First-principles data

Crystal & Case & Functional & Result \\
\hline
P in place of one Rh atom in the top plane of the Rh(100) surface & - & rev-vdW-DF2 & P height above the topmost atoms of the clean surface -0.26 angstrom; P off-centering distance 0.26 angstrom; distance between P and the closest Rh atom 2.46 angstrom; net Bader charge of P -0.05 e; maximum relaxation distance of any host atom 0.03 angstrom \\
one phosphorus atom incorporated on the ruthenium sublattice of RuAl at 4.2 Å below the Al/Ru-terminated (110) face & - & rev-vdW-DF2 & P height above the topmost atoms of the clean surface -3.82 angstrom; P off-centering distance 0.53 angstrom; distance between P and the closest Al atom 2.44 angstrom; distance between P and the closest Ru atom 2.53 angstrom; net Bader charge of P -1.04 e; maximum relaxation distance of any host atom 0.38 angstrom \\
atomic phosphorus incorporated interstitially just below the (0001)-oriented Ru surface & 1.7 P atoms/nm², most stable site 2.15 to 4.3 Å deep & rev-vdW-DF2 & P height above the topmost atoms of the clean surface -2.94 angstrom; distance between P and the closest Ru atom 2.08 angstrom; net Bader charge of P 0.21 e \\